Relaxed structures from a DFT study of these cases:
- a 2-atom In cluster on bare β-Si3N4(0001)
- a single In adatom on bare β-Si3N4(0001)
- a 3-atom In cluster on bare β-Si3N4(0001)
- a 4-atom In cluster on bare β-Si3N4(0001)
- a 5-atom In cluster on bare β-Si3N4(0001)
- a 6-atom In cluster on bare β-Si3N4(0001)

They can include metastable forms and reference structures, such as a clean host or a free molecule. Learned potentials proposed many of the starting structures, and made any amorphous part.

A slab (H18In5N60Si45, net moment 1 μB), relaxed in PBEsol with the first 60 atoms held:
128
Lattice="13.1581 0 0 -6.5791 11.3953 0 0 0 25.8" pbc="T T F"
H 10.907 0.976 2
H 6.859 1.36 2
H 1.971 1.461 2
H 4.328 4.775 2
H 0.28 5.159 2
H 8.55 5.26 2
H -2.251 8.573 2
H 6.859 8.957 2
H 1.971 9.058 2
H 4.547 1.866 2.36
H -0.658 2.726 2.36
H 9.269 3.005 2.36
H -2.032 5.664 2.36
H 5.922 6.525 2.36
H 2.69 6.803 2.36
H 4.547 9.463 2.36
H -0.657 10.323 2.36
H -3.889 10.601 2.36
N 8.772 0 3.197
Si 10.487 0.212 3.197
Si 7.731 1.379 3.197
Si 1.52 2.207 3.197
N -0.204 2.392 3.197
N 4.609 2.426 3.197
N 8.752 2.779 3.197
N 2.193 3.798 3.197
Si 3.908 4.011 3.197
Si 1.152 5.177 3.197
Si 8.099 6.006 3.197
N -1.97 6.225 3.197
N 6.376 6.19 3.197
N 2.173 6.577 3.197
N -4.386 7.597 3.197
Si -2.672 7.809 3.197
Si 7.731 8.975 3.197
Si 1.52 9.804 3.197
N -0.204 9.989 3.197
N 4.609 10.023 3.197
N -4.406 10.375 3.197
N 4.386 0 4.649
N 10.985 1.02 4.649
N 1.97 1.372 4.649
N 6.782 1.406 4.649
Si 5.059 1.591 4.649
Si -1.152 2.42 4.649
Si 9.251 3.586 4.649
N -2.193 3.798 4.649
N 4.406 4.818 4.649
N 0.203 5.205 4.649
N 8.549 5.171 4.649
Si -1.52 5.39 4.649
Si 5.427 6.218 4.649
Si 2.672 7.384 4.649
N 4.386 7.597 4.649
N -2.173 8.617 4.649
N 1.97 8.969 4.649
N 6.782 9.003 4.649
Si 5.059 9.188 4.649
Si -1.152 10.017 4.649
Si -3.908 11.183 4.649
Si 10.496 0.195 6.078
Si 7.731 1.399 6.111
Si 1.492 2.216 6.104
N -0.229 2.373 6.11
N 4.624 2.415 6.102
N 8.745 2.798 6.102
N 2.196 3.809 6.126
Si 3.919 4.004 6.116
Si 1.166 5.2 6.08
Si 8.078 5.992 6.111
N -1.922 6.213 6.125
N 6.354 6.181 6.123
N 2.165 6.622 6.123
N -4.367 7.591 6.143
Si -2.643 7.777 6.081
Si 7.744 8.968 6.069
Si 1.499 9.799 6.08
N -0.23 9.957 6.125
N 4.647 10.011 6.122
N -4.411 10.381 6.1
N 2.184 11.387 6.14
N 10.905 1.055 7.529
N 0.229 5.137 7.547
N 1.975 1.408 7.55
N 6.806 1.403 7.578
Si 5.059 1.59 7.577
Si 9.262 3.593 7.577
N -2.186 3.788 7.597
N 4.386 4.775 7.595
N 8.597 5.209 7.551
Si -1.491 5.359 7.636
Si 5.415 6.194 7.631
N 4.39 7.595 7.629
N -2.195 8.596 7.58
N 6.824 8.929 7.555
N 1.984 9.019 7.573
Si -1.161 10.006 7.626
Si -3.934 11.22 7.558
N -2.202 11.377 7.6
Si -1.127 2.408 7.651
Si 2.665 7.385 7.663
Si 5.077 9.185 7.651
Si 10.474 0.002 8.782
Si 1.405 5.205 8.783
Si -2.713 7.535 8.806
Si -5.159 9.008 8.765
Si 1.395 10.03 8.794
Si 1.374 2.204 9.029
N 4.532 2.288 9.039
N 8.773 2.831 9.028
N 6.404 6.151 9.037
N -4.352 10.405 9.028
Si 7.751 1.502 9.075
N -0.261 2.349 9.071
Si 3.937 3.897 9.074
Si 8.079 5.932 9.066
N -1.97 6.124 9.09
N 2.167 6.604 9.066
N 4.67 10.009 9.063
N -0.225 10.122 9.077
N 8.822 0.038 9.28
N 2.178 3.773 9.26
N -4.362 7.596 9.293
In 2.899 0.673 10.508
In 5.69 0.677 10.514
In 9.342 4.203 10.707
In 5.723 4.853 10.664
In 7.345 2.774 12.284

A slab (H18In6N60Si45), relaxed in r2SCAN+rVV10 with the first 60 atoms held:
129
Lattice="13.1581 0 0 -6.5791 11.3953 0 0 0 25.8" pbc="T T F"
H 10.907 0.976 2
H 6.859 1.36 2
H 1.971 1.461 2
H 4.328 4.775 2
H 0.28 5.159 2
H 8.55 5.26 2
H -2.251 8.573 2
H 6.859 8.957 2
H 1.971 9.058 2
H 4.547 1.866 2.36
H -0.658 2.726 2.36
H 9.269 3.005 2.36
H -2.032 5.664 2.36
H 5.922 6.525 2.36
H 2.69 6.803 2.36
H 4.547 9.463 2.36
H -0.657 10.323 2.36
H -3.889 10.601 2.36
N 8.772 0 3.197
Si 10.487 0.212 3.197
Si 7.731 1.379 3.197
Si 1.52 2.207 3.197
N -0.204 2.392 3.197
N 4.609 2.426 3.197
N 8.752 2.779 3.197
N 2.193 3.798 3.197
Si 3.908 4.011 3.197
Si 1.152 5.177 3.197
Si 8.099 6.006 3.197
N -1.97 6.225 3.197
N 6.376 6.19 3.197
N 2.173 6.577 3.197
N -4.386 7.597 3.197
Si -2.672 7.809 3.197
Si 7.731 8.975 3.197
Si 1.52 9.804 3.197
N -0.204 9.989 3.197
N 4.609 10.023 3.197
N -4.406 10.375 3.197
N 4.386 0 4.649
N 10.985 1.02 4.649
N 1.97 1.372 4.649
N 6.782 1.406 4.649
Si 5.059 1.591 4.649
Si -1.152 2.42 4.649
Si 9.251 3.586 4.649
N -2.193 3.798 4.649
N 4.406 4.818 4.649
N 0.203 5.205 4.649
N 8.549 5.171 4.649
Si -1.52 5.39 4.649
Si 5.427 6.218 4.649
Si 2.672 7.384 4.649
N 4.386 7.597 4.649
N -2.173 8.617 4.649
N 1.97 8.969 4.649
N 6.782 9.003 4.649
Si 5.059 9.188 4.649
Si -1.152 10.017 4.649
Si -3.908 11.183 4.649
Si 10.496 0.195 6.069
Si 7.74 1.395 6.097
Si 1.496 2.21 6.072
N -0.228 2.364 6.114
N 4.617 2.412 6.102
N 8.755 2.801 6.108
N 2.19 3.804 6.137
Si 3.926 3.996 6.113
Si 1.152 5.186 6.072
Si 8.091 6.007 6.099
N -1.934 6.204 6.12
N 6.363 6.193 6.098
N 2.168 6.588 6.088
N -4.38 7.604 6.132
Si -2.645 7.782 6.106
Si 7.754 8.996 6.07
Si 1.505 9.809 6.096
N -0.212 9.979 6.084
N 4.651 10.016 6.115
N -4.417 10.418 6.114
N 2.204 11.394 6.119
N 6.784 1.346 7.52
N 2.037 1.435 7.538
Si 2.648 7.413 7.542
N -2.199 8.614 7.549
N 1.965 8.996 7.542
N 10.936 1.01 7.55
Si 5.071 1.586 7.584
Si -1.158 2.406 7.643
Si 9.249 3.597 7.601
N 10.966 3.792 7.619
N 4.396 4.806 7.57
N 0.233 5.162 7.557
N 8.56 5.21 7.559
Si 5.427 6.208 7.572
N 4.38 7.602 7.615
N 6.823 8.982 7.557
Si 5.093 9.185 7.61
Si -1.128 9.988 7.561
Si -3.902 11.211 7.617
N -2.181 11.378 7.636
Si -1.525 5.398 7.664
Si 1.372 2.394 8.771
Si 1.397 5.223 8.782
Si -5.154 9.028 8.781
Si 3.779 11.373 8.753
Si 7.694 1.378 9.01
N -0.21 2.38 9.032
N 4.628 2.408 9.009
N 8.687 2.759 8.981
Si 8.042 6.052 8.995
N 6.37 6.273 8.991
N 2.225 6.603 8.988
Si -2.586 7.726 9.022
N -0.219 9.955 8.991
N 4.564 9.961 9.039
N -4.349 10.413 9.046
Si 4.042 3.986 9.1
N -1.973 6.207 9.06
Si 1.439 9.743 9.065
N 2.167 11.381 9.204
N 2.22 3.804 9.267
N -4.363 7.616 9.284
In 3.239 8.367 10.378
In -1.975 10.073 10.422
In 7.979 3.949 10.609
In 4.888 6.126 10.674
In 5.677 1.503 10.762
In 5.371 3.892 12.355

A slab (H18In6N60Si45), relaxed in r2SCAN+rVV10 with the first 60 atoms held:
129
Lattice="13.1581 0 0 -6.5791 11.3953 0 0 0 25.8" pbc="T T F"
H 10.907 0.976 2
H 6.859 1.36 2
H 1.971 1.461 2
H 4.328 4.775 2
H 0.28 5.159 2
H 8.55 5.26 2
H -2.251 8.573 2
H 6.859 8.957 2
H 1.971 9.058 2
H 4.547 1.866 2.36
H -0.658 2.726 2.36
H 9.269 3.005 2.36
H -2.032 5.664 2.36
H 5.922 6.525 2.36
H 2.69 6.803 2.36
H 4.547 9.463 2.36
H -0.657 10.323 2.36
H -3.889 10.601 2.36
N 8.772 0 3.197
Si 10.487 0.212 3.197
Si 7.731 1.379 3.197
Si 1.52 2.207 3.197
N -0.204 2.392 3.197
N 4.609 2.426 3.197
N 8.752 2.779 3.197
N 2.193 3.798 3.197
Si 3.908 4.011 3.197
Si 1.152 5.177 3.197
Si 8.099 6.006 3.197
N -1.97 6.225 3.197
N 6.376 6.19 3.197
N 2.173 6.577 3.197
N -4.386 7.597 3.197
Si -2.672 7.809 3.197
Si 7.731 8.975 3.197
Si 1.52 9.804 3.197
N -0.204 9.989 3.197
N 4.609 10.023 3.197
N -4.406 10.375 3.197
N 4.386 0 4.649
N 10.985 1.02 4.649
N 1.97 1.372 4.649
N 6.782 1.406 4.649
Si 5.059 1.591 4.649
Si -1.152 2.42 4.649
Si 9.251 3.586 4.649
N -2.193 3.798 4.649
N 4.406 4.818 4.649
N 0.203 5.205 4.649
N 8.549 5.171 4.649
Si -1.52 5.39 4.649
Si 5.427 6.218 4.649
Si 2.672 7.384 4.649
N 4.386 7.597 4.649
N -2.173 8.617 4.649
N 1.97 8.969 4.649
N 6.782 9.003 4.649
Si 5.059 9.188 4.649
Si -1.152 10.017 4.649
Si -3.908 11.183 4.649
N 8.774 0.006 6.132
Si 10.488 0.201 6.065
Si 7.745 1.404 6.074
Si 1.494 2.194 6.113
N -0.236 2.375 6.115
N 4.646 2.41 6.114
N 8.757 2.817 6.123
N 2.196 3.783 6.122
Si 3.91 3.979 6.066
Si 1.155 5.179 6.108
Si 8.074 6.01 6.068
N -1.964 6.204 6.113
N 6.344 6.159 6.119
N 2.18 6.583 6.091
N 8.76 7.589 6.114
Si -2.667 7.792 6.093
Si 7.741 8.989 6.098
Si 1.495 9.798 6.104
N -0.22 9.997 6.101
N 4.62 10.021 6.089
N -4.408 10.388 6.087
N 10.934 1.016 7.545
N 6.805 1.354 7.547
N -2.229 8.639 7.508
N 6.807 9.004 7.55
Si 5.092 9.187 7.544
N 1.949 1.378 7.559
Si 5.072 1.574 7.621
Si -1.136 2.408 7.622
Si 9.242 3.614 7.649
N 4.361 4.79 7.55
N 0.234 5.171 7.553
N 8.553 5.216 7.553
Si -1.478 5.439 7.63
Si 5.392 6.187 7.613
Si 2.646 7.383 7.569
N 4.385 7.601 7.615
N 1.966 8.995 7.552
Si -1.16 9.999 7.582
Si -3.944 11.17 7.574
N -2.209 11.39 7.636
N -2.181 3.816 7.716
Si 7.969 1.438 8.776
Si 3.775 3.752 8.764
Si 7.931 6.223 8.76
Si 3.82 11.372 8.773
N 4.577 2.358 9.047
N 6.318 6.247 9.049
N -1.887 6.328 9.03
N 2.218 6.556 8.983
Si -2.665 7.836 9.01
N -0.232 9.985 9.017
N 4.587 9.957 8.993
N -4.39 10.382 9.012
Si 1.449 2.131 9.088
N -0.231 2.338 9.053
N 8.772 2.806 9.053
Si 1.144 5.222 9.076
Si 7.728 9.07 9.068
Si 1.427 9.73 9.073
N 8.762 -0.001 9.247
N 2.165 3.774 9.221
N 8.754 7.607 9.193
In 3.151 0.598 10.438
In 5.599 8.206 10.415
In -1.446 3.599 10.512
In 2.734 8.025 10.552
In -1.757 9.639 10.621
In -0.423 6.559 10.762

A slab (H18In6N60Si45, net moment 2 μB), relaxed in r2SCAN+rVV10 with the first 60 atoms held:
129
Lattice="13.1581 0 0 -6.5791 11.3953 0 0 0 25.8" pbc="T T F"
H 10.907 0.976 2
H 6.859 1.36 2
H 1.971 1.461 2
H 4.328 4.775 2
H 0.28 5.159 2
H 8.55 5.26 2
H -2.251 8.573 2
H 6.859 8.957 2
H 1.971 9.058 2
H 4.547 1.866 2.36
H -0.658 2.726 2.36
H 9.269 3.005 2.36
H -2.032 5.664 2.36
H 5.922 6.525 2.36
H 2.69 6.803 2.36
H 4.547 9.463 2.36
H -0.657 10.323 2.36
H -3.889 10.601 2.36
N 8.772 0 3.197
Si 10.487 0.212 3.197
Si 7.731 1.379 3.197
Si 1.52 2.207 3.197
N -0.204 2.392 3.197
N 4.609 2.426 3.197
N 8.752 2.779 3.197
N 2.193 3.798 3.197
Si 3.908 4.011 3.197
Si 1.152 5.177 3.197
Si 8.099 6.006 3.197
N -1.97 6.225 3.197
N 6.376 6.19 3.197
N 2.173 6.577 3.197
N -4.386 7.597 3.197
Si -2.672 7.809 3.197
Si 7.731 8.975 3.197
Si 1.52 9.804 3.197
N -0.204 9.989 3.197
N 4.609 10.023 3.197
N -4.406 10.375 3.197
N 4.386 0 4.649
N 10.985 1.02 4.649
N 1.97 1.372 4.649
N 6.782 1.406 4.649
Si 5.059 1.591 4.649
Si -1.152 2.42 4.649
Si 9.251 3.586 4.649
N -2.193 3.798 4.649
N 4.406 4.818 4.649
N 0.203 5.205 4.649
N 8.549 5.171 4.649
Si -1.52 5.39 4.649
Si 5.427 6.218 4.649
Si 2.672 7.384 4.649
N 4.386 7.597 4.649
N -2.173 8.617 4.649
N 1.97 8.969 4.649
N 6.782 9.003 4.649
Si 5.059 9.188 4.649
Si -1.152 10.017 4.649
Si -3.908 11.183 4.649
Si 10.499 0.189 6.071
Si 7.738 1.398 6.106
Si 1.489 2.219 6.067
N -0.236 2.363 6.115
N 4.613 2.415 6.098
N 8.758 2.79 6.098
N 2.179 3.801 6.128
Si 3.905 4.005 6.096
Si 1.157 5.219 6.114
Si 8.078 6.004 6.102
N -1.963 6.217 6.088
N 6.356 6.189 6.107
N 2.175 6.619 6.119
N -4.388 7.605 6.123
Si -2.666 7.791 6.097
Si 7.743 8.991 6.068
Si 1.512 9.8 6.072
N -0.212 9.979 6.091
N 4.648 10.016 6.114
N -4.414 10.412 6.116
N 2.194 11.39 6.134
N 10.907 1.04 7.541
N 4.373 4.811 7.546
N 8.564 5.191 7.534
N 6.818 8.972 7.549
Si -1.165 9.98 7.548
N 1.962 1.413 7.554
N 6.808 1.403 7.566
Si 5.077 1.603 7.57
Si -1.185 2.416 7.613
Si 9.237 3.595 7.576
N -2.197 3.814 7.618
N 0.215 5.193 7.557
Si -1.509 5.417 7.568
Si 5.418 6.215 7.598
N 4.393 7.604 7.615
N -2.186 8.585 7.555
N 1.992 9.019 7.554
Si 5.077 9.188 7.642
Si -3.919 11.214 7.611
N -2.19 11.39 7.619
Si 2.668 7.373 7.667
Si 1.343 2.433 8.764
Si -5.162 8.983 8.754
Si 1.361 9.983 8.787
Si 3.829 11.378 8.772
N 4.57 2.394 8.991
N -0.263 2.457 9.046
N 8.79 2.792 9.014
Si 3.899 3.944 8.98
Si 8.086 5.96 9.038
N -1.977 6.185 9.011
N 6.397 6.153 9.002
N -0.251 10.033 8.998
N 4.634 10.017 9.038
N -4.32 10.363 9.04
Si 7.716 1.5 9.082
Si 1.169 5.312 9.059
N 2.179 6.607 9.06
Si -2.597 7.739 9.065
N 2.182 3.813 9.228
N 8.781 7.576 9.211
N 8.762 0.011 9.265
In -0.972 4.576 10.427
In -2.282 10 10.388
In 5.459 1.176 10.621
In 9.358 4.243 10.64
In 5.494 5.188 10.684
In 7.155 3.026 12.146

A slab (H18In6N60Si45), relaxed in r2SCAN+rVV10 with the first 60 atoms held:
129
Lattice="13.1581 0 0 -6.5791 11.3953 0 0 0 25.8" pbc="T T F"
H 10.907 0.976 2
H 6.859 1.36 2
H 1.971 1.461 2
H 4.328 4.775 2
H 0.28 5.159 2
H 8.55 5.26 2
H -2.251 8.573 2
H 6.859 8.957 2
H 1.971 9.058 2
H 4.547 1.866 2.36
H -0.658 2.726 2.36
H 9.269 3.005 2.36
H -2.032 5.664 2.36
H 5.922 6.525 2.36
H 2.69 6.803 2.36
H 4.547 9.463 2.36
H -0.657 10.323 2.36
H -3.889 10.601 2.36
N 8.772 0 3.197
Si 10.487 0.212 3.197
Si 7.731 1.379 3.197
Si 1.52 2.207 3.197
N -0.204 2.392 3.197
N 4.609 2.426 3.197
N 8.752 2.779 3.197
N 2.193 3.798 3.197
Si 3.908 4.011 3.197
Si 1.152 5.177 3.197
Si 8.099 6.006 3.197
N -1.97 6.225 3.197
N 6.376 6.19 3.197
N 2.173 6.577 3.197
N -4.386 7.597 3.197
Si -2.672 7.809 3.197
Si 7.731 8.975 3.197
Si 1.52 9.804 3.197
N -0.204 9.989 3.197
N 4.609 10.023 3.197
N -4.406 10.375 3.197
N 4.386 0 4.649
N 10.985 1.02 4.649
N 1.97 1.372 4.649
N 6.782 1.406 4.649
Si 5.059 1.591 4.649
Si -1.152 2.42 4.649
Si 9.251 3.586 4.649
N -2.193 3.798 4.649
N 4.406 4.818 4.649
N 0.203 5.205 4.649
N 8.549 5.171 4.649
Si -1.52 5.39 4.649
Si 5.427 6.218 4.649
Si 2.672 7.384 4.649
N 4.386 7.597 4.649
N -2.173 8.617 4.649
N 1.97 8.969 4.649
N 6.782 9.003 4.649
Si 5.059 9.188 4.649
Si -1.152 10.017 4.649
Si -3.908 11.183 4.649
Si 10.515 0.179 6.074
Si 7.756 1.379 6.056
Si 1.492 2.207 6.097
N -0.233 2.368 6.115
N 4.645 2.414 6.116
N 8.758 2.789 6.095
N 2.195 3.79 6.118
Si 3.912 3.995 6.069
Si 1.162 5.196 6.101
Si 8.067 6.004 6.105
N -1.956 6.207 6.107
N 6.347 6.177 6.112
N 2.172 6.6 6.118
N -4.38 7.596 6.121
Si -2.658 7.789 6.101
Si 7.741 8.97 6.062
Si 1.514 9.787 6.114
N -0.21 9.992 6.09
N 4.652 10.005 6.12
N -4.406 10.379 6.084
N 2.209 11.391 6.131
N 10.932 1.024 7.548
N 1.953 1.376 7.541
N 6.823 1.361 7.535
N 4.366 4.807 7.54
N 0.212 5.151 7.537
N 8.581 5.207 7.542
N 6.82 8.961 7.539
Si -3.924 11.189 7.543
Si 5.094 1.576 7.602
Si -1.141 2.392 7.619
Si 9.236 3.621 7.56
Si -1.502 5.403 7.595
Si 2.652 7.397 7.633
N 4.376 7.581 7.627
N -2.168 8.586 7.56
N 1.979 9.011 7.57
Si 5.078 9.159 7.647
Si -1.132 9.998 7.563
N -2.198 11.389 7.611
N -2.185 3.789 7.669
Si 5.446 6.208 7.662
Si 8.001 1.409 8.749
Si 3.829 3.781 8.754
Si -5.171 8.976 8.759
Si 3.88 11.355 8.79
Si 1.478 2.148 9.046
N -0.201 2.364 9.046
N 4.592 2.352 9.044
N 8.766 2.815 9
Si 1.142 5.18 9.029
Si 7.983 5.984 9.029
N 6.358 6.152 9.043
N 2.075 6.585 9.037
Si -2.618 7.722 9.034
N -0.213 10.08 8.982
N -4.317 10.358 8.989
N -1.97 6.166 9.059
Si 1.459 9.751 9.098
N 4.676 9.993 9.054
N 2.208 3.778 9.177
N 8.782 7.573 9.215
N 8.808 0.014 9.257
In 3.261 0.798 10.399
In -0.858 4.025 10.379
In 9.546 4.458 10.495
In -1.823 9.824 10.483
In 1.528 7.817 10.771
In -1.171 6.769 11.701

A slab (H18In6N60Si45), relaxed in PBEsol with the first 60 atoms held:
129
Lattice="13.1581 0 0 -6.5791 11.3953 0 0 0 25.8" pbc="T T F"
H 10.907 0.976 2
H 6.859 1.36 2
H 1.971 1.461 2
H 4.328 4.775 2
H 0.28 5.159 2
H 8.55 5.26 2
H -2.251 8.573 2
H 6.859 8.957 2
H 1.971 9.058 2
H 4.547 1.866 2.36
H -0.658 2.726 2.36
H 9.269 3.005 2.36
H -2.032 5.664 2.36
H 5.922 6.525 2.36
H 2.69 6.803 2.36
H 4.547 9.463 2.36
H -0.657 10.323 2.36
H -3.889 10.601 2.36
N 8.772 0 3.197
Si 10.487 0.212 3.197
Si 7.731 1.379 3.197
Si 1.52 2.207 3.197
N -0.204 2.392 3.197
N 4.609 2.426 3.197
N 8.752 2.779 3.197
N 2.193 3.798 3.197
Si 3.908 4.011 3.197
Si 1.152 5.177 3.197
Si 8.099 6.006 3.197
N -1.97 6.225 3.197
N 6.376 6.19 3.197
N 2.173 6.577 3.197
N -4.386 7.597 3.197
Si -2.672 7.809 3.197
Si 7.731 8.975 3.197
Si 1.52 9.804 3.197
N -0.204 9.989 3.197
N 4.609 10.023 3.197
N -4.406 10.375 3.197
N 4.386 0 4.649
N 10.985 1.02 4.649
N 1.97 1.372 4.649
N 6.782 1.406 4.649
Si 5.059 1.591 4.649
Si -1.152 2.42 4.649
Si 9.251 3.586 4.649
N -2.193 3.798 4.649
N 4.406 4.818 4.649
N 0.203 5.205 4.649
N 8.549 5.171 4.649
Si -1.52 5.39 4.649
Si 5.427 6.218 4.649
Si 2.672 7.384 4.649
N 4.386 7.597 4.649
N -2.173 8.617 4.649
N 1.97 8.969 4.649
N 6.782 9.003 4.649
Si 5.059 9.188 4.649
Si -1.152 10.017 4.649
Si -3.908 11.183 4.649
N 8.774 0.006 6.147
Si 10.489 0.207 6.074
Si 7.741 1.404 6.082
Si 1.496 2.189 6.121
N -0.235 2.377 6.121
N 4.645 2.411 6.12
N 8.759 2.816 6.13
N 2.196 3.781 6.134
Si 3.909 3.983 6.073
Si 1.15 5.175 6.115
Si 8.077 6.006 6.076
N -1.965 6.206 6.118
N 6.344 6.159 6.125
N 2.179 6.58 6.097
N 8.759 7.588 6.126
Si -2.668 7.797 6.099
Si 7.736 8.988 6.106
Si 1.5 9.796 6.112
N -0.218 9.998 6.106
N 4.618 10.022 6.095
N -4.409 10.386 6.093
N -2.232 8.649 7.516
N 10.935 1.025 7.555
N 1.951 1.372 7.571
N 6.799 1.353 7.556
Si 5.064 1.58 7.631
Si -1.127 2.415 7.638
N 4.359 4.794 7.559
N 0.228 5.165 7.563
N 8.558 5.213 7.564
Si -1.484 5.446 7.643
Si 5.398 6.19 7.624
Si 2.644 7.373 7.584
N 4.384 7.6 7.629
N 1.969 8.991 7.564
N 6.804 9.004 7.563
Si 5.084 9.19 7.559
Si -1.152 10.005 7.594
Si -3.942 11.16 7.589
N -2.209 11.391 7.649
Si 9.244 3.604 7.662
N -2.18 3.82 7.732
Si 7.97 1.434 8.786
Si 3.763 3.751 8.771
Si 7.932 6.228 8.768
Si 3.816 11.378 8.787
N 2.218 6.546 9.006
Si -2.667 7.854 9.025
N -0.23 9.99 9.04
N 4.583 9.954 9.02
N -4.38 10.376 9.04
Si 1.454 2.12 9.107
N -0.232 2.335 9.081
N 4.573 2.353 9.072
N 8.783 2.803 9.082
Si 1.127 5.213 9.095
N 6.313 6.248 9.074
N -1.884 6.339 9.051
Si 7.716 9.068 9.089
Si 1.436 9.723 9.09
N 8.753 7.61 9.23
N 2.157 3.768 9.255
N 2.179 11.39 9.282
In 3.173 0.606 10.45
In 5.588 8.193 10.426
In -1.431 3.652 10.517
In 2.733 8.017 10.569
In -1.758 9.648 10.636
In -0.409 6.592 10.767

A slab (H18In6N60Si45), relaxed in rev-vdW-DF2 with the first 60 atoms held:
129
Lattice="13.1581 0 0 -6.5791 11.3953 0 0 0 25.8" pbc="T T F"
H 10.907 0.976 2
H 6.859 1.36 2
H 1.971 1.461 2
H 4.328 4.775 2
H 0.28 5.159 2
H 8.55 5.26 2
H -2.251 8.573 2
H 6.859 8.957 2
H 1.971 9.058 2
H 4.547 1.866 2.36
H -0.658 2.726 2.36
H 9.269 3.005 2.36
H -2.032 5.664 2.36
H 5.922 6.525 2.36
H 2.69 6.803 2.36
H 4.547 9.463 2.36
H -0.657 10.323 2.36
H -3.889 10.601 2.36
N 8.772 0 3.197
Si 10.487 0.212 3.197
Si 7.731 1.379 3.197
Si 1.52 2.207 3.197
N -0.204 2.392 3.197
N 4.609 2.426 3.197
N 8.752 2.779 3.197
N 2.193 3.798 3.197
Si 3.908 4.011 3.197
Si 1.152 5.177 3.197
Si 8.099 6.006 3.197
N -1.97 6.225 3.197
N 6.376 6.19 3.197
N 2.173 6.577 3.197
N -4.386 7.597 3.197
Si -2.672 7.809 3.197
Si 7.731 8.975 3.197
Si 1.52 9.804 3.197
N -0.204 9.989 3.197
N 4.609 10.023 3.197
N -4.406 10.375 3.197
N 4.386 0 4.649
N 10.985 1.02 4.649
N 1.97 1.372 4.649
N 6.782 1.406 4.649
Si 5.059 1.591 4.649
Si -1.152 2.42 4.649
Si 9.251 3.586 4.649
N -2.193 3.798 4.649
N 4.406 4.818 4.649
N 0.203 5.205 4.649
N 8.549 5.171 4.649
Si -1.52 5.39 4.649
Si 5.427 6.218 4.649
Si 2.672 7.384 4.649
N 4.386 7.597 4.649
N -2.173 8.617 4.649
N 1.97 8.969 4.649
N 6.782 9.003 4.649
Si 5.059 9.188 4.649
Si -1.152 10.017 4.649
Si -3.908 11.183 4.649
N 8.773 0.004 6.146
Si 10.49 0.203 6.078
Si 7.741 1.403 6.087
Si 1.497 2.188 6.126
N -0.236 2.375 6.125
N 4.648 2.412 6.126
N 8.757 2.817 6.134
N 2.195 3.782 6.136
Si 3.911 3.984 6.079
Si 1.149 5.179 6.123
Si 8.075 6.008 6.081
N -1.962 6.204 6.126
N 6.343 6.16 6.131
N 2.178 6.585 6.106
N 8.761 7.591 6.129
Si -2.663 7.797 6.107
Si 7.737 8.992 6.112
Si 1.499 9.793 6.118
N -0.22 9.995 6.112
N 4.623 10.019 6.103
N -4.407 10.391 6.102
N -2.227 8.639 7.535
N 10.933 1.019 7.563
N 1.948 1.378 7.587
N 6.807 1.362 7.57
Si 5.07 1.582 7.642
Si -1.131 2.41 7.641
N 4.36 4.792 7.571
N 0.232 5.167 7.58
N 8.554 5.215 7.572
Si 5.398 6.188 7.636
Si 2.642 7.377 7.599
N 4.384 7.599 7.634
N 1.966 8.996 7.579
N 6.809 9.008 7.578
Si 5.088 9.188 7.573
Si -1.152 10.003 7.606
Si -3.938 11.168 7.601
N -2.204 11.394 7.648
Si 9.241 3.61 7.665
N -2.183 3.817 7.73
Si -1.482 5.443 7.655
Si 7.959 1.444 8.822
Si 3.777 3.761 8.804
Si 7.935 6.21 8.801
Si 3.832 11.389 8.82
N 2.218 6.553 9.028
Si -2.66 7.843 9.047
N 4.583 9.952 9.038
Si 1.438 2.124 9.122
N -0.247 2.329 9.094
N 4.582 2.356 9.09
N 8.787 2.812 9.097
Si 1.129 5.217 9.12
N 6.313 6.242 9.091
N -1.891 6.322 9.075
Si 7.728 9.075 9.103
Si 1.432 9.729 9.11
N -0.233 9.998 9.057
N -4.367 10.38 9.056
N 8.754 7.607 9.242
N 8.764 0.004 9.299
N 2.16 3.768 9.264
In 3.149 0.63 10.525
In 5.612 8.21 10.51
In -1.567 3.554 10.568
In 2.72 8.024 10.631
In -1.763 9.645 10.69
In -0.415 6.541 10.84
